Compound & System & Functional & Result \\
\hline
gaseous PMe2(NCO) & - & PBE0-D3(BJ) & central-atom-to-ligand P-C distance 1.830 angstrom; central-atom-to-ligand P-N distance 1.717 angstrom; IAO net atomic charge on the central phosphorus atom 0.76 e; central-atom P charge from Bader charge analysis 1.78 e \\
gaseous P(CF3)2⁻ & singlet, anion of: bis(trifluoromethyl)phosphorus & ωB97X-D3(BJ) & P(center)–C(ligand) distance 1.860 angstrom; C–P–C valence angle 96 ° \\